First-principles data

B3 aluminium arsenide, Mg interstitial, q = +2; DFT-PBEsol; d(Mg–As) for the 4 closest As atoms 2.53 Å; stretching force constant between magnesium and each of its 4 nearest arsenic atoms 4.4 eV/Å²; d(Mg–Al) for the 6 closest Al atoms 2.96 Å; stretching force constant between magnesium and each of its 6 nearest aluminum atoms 1.9 eV/Å²
cubic indium monoarsenide in F4̄3m, #216, Mg-for-In substitution, q = -1; DFT (r2SCAN); d(Mg–As) for the 4 closest As atoms 2.60 Å